DFT results

Mg2Cd3Se5 in I-4m2 / r2SCAN and r2SCAN+rVV10 (remark: signs depend on the cell's orientation) / electrons' part of the Pockels coefficient (r51): 2.08 pm/V / electrons' part of the Pockels coefficient (r13): 2.06 pm/V
In2 S2 Se2 Zn1 in C2, at a temperature of 300 K / r2SCAN+rVV10 / median free path (heat carriers): 94 nm / median speed (heat carriers): 2.0 km/s / median lifetime (heat carriers): 40 ps